Computed values

## ditantalum nitride [P-31m]
vdW-DF-C09 results
calculated energy band gap: 0.00 eV
experiment: Ta2N (hexagonal, P63/mmc): band gap = 0 eV (metallic, no gap)